First-principles data

[HISS] GaInO4Zn (P2/m, no. 10), P dopant on an O site, with its cations ordered, on the O site with 3 In + 1 Zn neighbours at a mean 2.12 Å, net spin 1 μB at charge +4 and 0 μB at charge +3 (remark: it has rearranged away from the named sites; one charge is never the lowest (negative U); an unsure charge correction; one vibration describes it poorly; such values missed their lab check): HR factor, q = +4, starting at the q = +3 geometry = 63, effective vibrational energy ħΩ of the charge +4 state along the +4/+3 configuration coordinate = 20 meV, HR factor, q = +3, starting at the q = +4 geometry = 49, effective vibrational energy ħΩ of the charge +3 state along the +4/+3 configuration coordinate = 20 meV, emission linewidth at 0 K for hole capture by the +3 charge state = 0.42 eV